{"formula": "ZnCdGa4Se8", "sg": "C2", "xc": "r2SCAN", "theoretical density [g cm⁻³]": 5.137, "average nearest-neighbor distance [angstrom]": 2.438, "cell parameter a [angstrom]": 8.023, "b lattice parameter [angstrom]": 10.91, "c-axis length [angstrom]": 8.039, "∠(a, c) of the conventional cell [°]": 90.04}
{"formula": "In₂GaN₂Sb", "sg": "P3m1, #156", "xc": "PBE", "theoretical density [g cm⁻³]": 6.334, "average nearest-neighbor distance [angstrom]": 2.211, "cell parameter a [angstrom]": 3.351, "c-axis length [angstrom]": 12.11, "average N-site bond length (4 nearest neighbors) [angstrom]": 2.109}
{"formula": "Pb₂ScSbO₆", "sg": "Amm2, #38", "xc": "PBEsol", "theoretical density [g cm⁻³]": 8.353, "average nearest-neighbor distance [angstrom]": 2.079, "cell parameter a [angstrom]": 8.092, "b lattice parameter [angstrom]": 5.751, "c-axis length [angstrom]": 5.784, "average Sb-site bond length (4 nearest neighbors) [angstrom]": 1.971}
{"formula": "MoNbO₄", "sg": "Cmmm, #65", "xc": "PBEsol", "theoretical density [g cm⁻³]": 6.243, "average nearest-neighbor distance [angstrom]": 1.989, "cell parameter a [angstrom]": 6.922, "b lattice parameter [angstrom]": 6.957, "c-axis length [angstrom]": 2.793, "average Mo-site bond length (6 nearest neighbors) [angstrom]": 2.009}
{"formula": "LaBiSc₂O₆", "sg": "P3̄m1, #164", "xc": "LDA", "theoretical density [g cm⁻³]": 6.236, "average nearest-neighbor distance [angstrom]": 2.097, "cell parameter a [angstrom]": 3.647, "c-axis length [angstrom]": 12.34, "average Bi-site bond length (6 nearest neighbors) [angstrom]": 2.366}
{"formula": "Ca₂ZrSnO₆", "sg": "Pmm2, #25", "xc": "PBEsol", "theoretical density [g cm⁻³]": 4.692, "average nearest-neighbor distance [angstrom]": 2.091, "cell parameter a [angstrom]": 4.030, "b lattice parameter [angstrom]": 8.060, "c-axis length [angstrom]": 4.206, "average Zr-site bond length (5 nearest neighbors) [angstrom]": 2.036}
{"formula": "WO2", "sg": "R3m", "xc": "rVV10", "theoretical density [g cm⁻³]": 10.21, "average nearest-neighbor distance [angstrom]": 2.066, "cell parameter a [angstrom]": 2.859, "c-axis length [angstrom]": 14.88, "average O-site bond length (3 nearest neighbors) [angstrom]": 2.066, "experiment": "WO2 (monoclinic, P21/c): density 10.8 g/cm³ (298 K)"}
{"formula": "InBBi2", "sg": "R3m", "xc": "r2SCAN", "theoretical density [g cm⁻³]": 8.241, "average nearest-neighbor distance [angstrom]": 2.551, "cell parameter a [angstrom]": 3.648, "c-axis length [angstrom]": 28.52, "average distance from the Bi site to the atoms in its nearest-neighbour shell [angstrom]": 2.330}